Simulation summary

compound; space group; system; method; remark; EA [eV]
AgBiP2S6(01-1); P-1, triclinic; S-terminated, with S and 2 S beneath, from the bulk band edges; DFT-HSE06; -; 4.53
MnF5(021); P2_1, monoclinic; terminated by F (out of MnF4), with a half layer of F, a half layer of F, Mn (out of MnF), a half layer of F and F beneath, from the bulk band edges; DFT-HSE06; The electron affinity lies outside the usual range, so it may be wrong; 9.35
ordered Mg0.25Zn0.75S(110); P-43m, cubic; Zn2S2-terminated, with MgZnS2 beneath, from the bulk band edges; DFT-r2SCAN; -; 3.70
Li4UO5; I4/m; (001) surface, ending in Li4UO5 over Li4UO5, from the bulk band edges; DFT-HSE06; -; 1.76